Formula	Space group	Case	Functional	Remark	Result
rutile RuO<sub>2</sub>	-	-	optB88-vdW//rev-vdW-DF2	not checked against measurements; open d shells are described poorly without a U	harmonic ΔG of formation from Ru(s) + O<sub>2</sub>(g) at 200 °C and 1 bar O<sub>2</sub> -0.944 eV atom⁻¹; harmonic ΔG of formation from Ru(s) + O<sub>2</sub>(g) at 300 °C and 1 bar O<sub>2</sub> -0.881 eV atom⁻¹; harmonic ΔG of formation from Ru(s) + O<sub>2</sub>(g) at 400 °C and 1 bar O<sub>2</sub> -0.818 eV atom⁻¹
gaseous AlH(OSiH3)⁺	-	singlet, cation of: hydrido(siloxo)aluminium	ωB97X-D3(BJ)	-	q<sub>Hirshfeld</sub>(Al) 1.09 e; Hirshfeld atomic charge of the terminal H on the Al centre -0.02 e; Hirshfeld charge on the siloxo ligand -0.07 e
W at the Mo(110)/α-quartz SiO<sub>2</sub>(0001) coincidence interface with O-terminated SiO<sub>2</sub>	-	substituting at the most open Mo lattice site, areal density one solute per 1.19 nm², 17:6 cell matching, rotation angle 4.7°, SiO<sub>2</sub> in-plane strains of -0.9% and -4.3%	r2SCAN meta-GGA	not checked against measurements; an idealized interface, with no sites tried inside the SiO2; the partner has distorted	ΔE<sub>seg</sub> (bulk Mo substitutional reference, negative = exothermic segregation) 0.05 eV
gas-phase dissociation SiMe2(nPr) → SiMe(nPr) + CH3	-	-	CCSD(T)//ωB97X-D3(BJ)	not checked against measurements	D_0 2.63 eV
amorphous InGaZnO<sub>4</sub> with a low mass density of 5.53 g cm⁻³	-	In atom (neighbours O at 2.05, 2.18, 2.20 and 2.31 Å; nearest metal Zn at 3.04 Å; 1.93 Å from the defect) with the most spin in its sphere at an O vacancy holding one H (charge 0; as H on metal; the missing O was bonded to 2 In and 1 Zn; nearest metals In at 1.9 Å, In at 2.3 Å, Zn at 2.4 Å, In at 3.2 Å and Zn at 3.3 Å)	HSE06 on r2SCAN geometries	not checked against measurements; a learned potential made the glass; this method's Ga and In couplings were 30 to 70% too small in two measured radicals; the isotropic part lacks core polarization; this form is never the stable one in HSE06	isotropic part of the ¹¹⁵In hyperfine tensor 4894 MHz; ¹¹⁵In hyperfine interaction along the principal axis of weakest coupling 4786 MHz; principal hyperfine parameter A<sub>ii</sub> of ¹¹⁵In (second largest in magnitude) 4789 MHz; principal hyperfine parameter A<sub>ii</sub> of ¹¹⁵In (largest in magnitude) 5107 MHz
Ni(CH<sub>2</sub>CHCH<sub>2</sub>)<sub>2</sub>* → Ni(CH<sub>2</sub>CHCH<sub>2</sub>)* + CH<sub>2</sub>CHCH<sub>2</sub>* reaction on nickel-terminated δ-Ni<sub>2</sub>Si(100) (axes b < a < c)	-	-	harmonic transition-state theory on r2SCAN+rVV10//rev-vdW-DF2	the same calculation in rev-vdW-DF2 missed its lab check on barriers	log10 k<sub>fwd</sub> (s⁻¹) at 200 °C 11.4; log10 k<sub>fwd</sub> (s⁻¹) at 300 °C 11.7; log10 k<sub>fwd</sub> (s⁻¹) at 400 °C 12.0; log10(k<sub>rev</sub>/s⁻¹) at 300 °C, per site at unit coverages 6.4; log10 of the reactive sticking probability at 300 °C 0.0
AuAl	P2<sub>1</sub>/m, no. 11	Au–vacancy pair on the Al sublattice, beta = 92°	RPBE + transition-state theory with r2SCAN vibrations	the same calculation in r2SCAN missed its lab check on diffusion in compounds; a lower path may exist	log10(D<sub>defect</sub>,b / cm² s⁻¹) at 300 °C -7.4
β-Si<sub>3</sub>N<sub>4</sub>(0001) with 6.0 × 10¹⁴ cm⁻² OH and 6.0 × 10¹⁴ cm⁻² NH	-	reaction N-H* + Hf(NMe2)4 → N-Hf(NMe2)3* + HNMe2 (Hf(NMe2)4 = tetrakis(dimethylamido)hafnium) at a full inhibitor layer of bis(dimethylamino)dimethylsilane (bound by SiMe2(NMe2)2 + H* → SiC4H12N* + C2H7N; 2.0 per nm²), 10 Pa gas pressure, 1.50 nm² cell	transition-state theory on rev-vdW-DF2//r2SCAN+rVV10	not checked against measurements; a surface atom is drawn up, over an unknown barrier; from a constrained structure, not a true saddle; other bonds change too; the slab has a lower form; with estimated vibrations	log10 of the rate constant from the adsorbed state in s⁻¹ at 250 °C -36.7
parallel-aligned MoS<sub>2</sub> bilayer undergoing in-plane interlayer translation from AbA BcB to AbA CaC registry	-	anion sites in capitals, lowest plane first, at a biaxial strain of +2%	DFT-LDA	the same calculation in r2SCAN+rVV10 missed its lab check	domain wall (DW) width (shear type, Frenkel-Kontorova estimate) 3.24 nm
single Rh adatom on clean TaC(100)	-	-	r2SCAN+rVV10	-	d(ad–C), shortest, most stable site 1.88 Å; z<sub>ad</sub> − z<sub>top</sub>(clean) at the lowest-energy site 1.70 Å; Bader charge at the preferred adsorption site -0.44 e; adatom spin moment magnitude (Hirshfeld) at the preferred adsorption site 0.00 μB
amorphous Al2O3 with 7.2 OH per nm²	-	MoO2Cl2 adsorbed on a full inhibitor layer of 1-octanethiol (bound by OctSH + OH* → C8H17S* + H2O; 4.5 per nm²), less one molecule per cell,, 1.11 nm² cell	HSE06-D3(BJ)//r2SCAN+rVV10	not checked against measurements; includes a rearrangement of the surface; one patch of a glass that a learned potential made; the slab has a lower form	ΔE<sub>ads</sub> for the molecularly adsorbed state (negative = stable) -1.33 eV
isolated neutral Nb–Re atom pair	-	CM-frame energies, classical scattering off the repulsive wall of the lowest electronic state found	scalar-relativistic CCSD(T)	not checked against measurements; less sure, as one determinant describes the pair poorly	transport cross section at 100 eV 4.66 Å²; transport cross section at 300 eV 3.20 Å²; transport cross section at 1000 eV 1.91 Å²; transport cross section at 3000 eV 1.07 Å²
AlN	P6<sub>3</sub>mc, no. 186	wurtzite, (0001)[2-1-10] shear, all other stress components relaxed	RPBE	not checked against measurements	engineering shear strain at peak shear stress 26.3 %
BHOC(CH<sub>3</sub>)(CHC(CH<sub>3</sub>)(O))(a) → BOC(CH<sub>3</sub>)(CHC(CH<sub>3</sub>)(O))(a) + H(a) on molybdenum(110)	-	-	rev-vdW-DF2	not checked against measurements	reaction energy for separately adsorbed reactants and products 0.06 eV
isolated neutral N–Sn atom pair	-	lowest electronic state found, relative to the separated-atom limit	scalar-relativistic LDA	not checked against measurements	interaction energy at a separation of 0.15 Å 11415.3 eV; interaction energy at a separation of 0.2 Å 6639.6 eV; interaction energy at a separation of 0.25 Å 4118.3 eV; interaction energy at a separation of 0.3 Å 2695.8 eV; interaction energy at a separation of 0.35 Å 1859.3 eV; interaction energy at a separation of 0.4 Å 1338.1 eV
BuSH adsorbed on Si(100)-(2×1), with one Cl on each dimer atom	-	intact molecule, surface coverage 0.85 nm^-2	r2SCAN+rVV10	-	deformation energy of the substrate 0.00 eV; distortion energy of the adsorbate, E<sub>dist</sub>,ads 0.00 eV; interaction energy (E<sub>int</sub>) of the distorted fragments, adsorbate and surface -0.36 eV; ΔE<sub>c</sub>,nl on adsorption (nonlocal dispersion term) -0.25 eV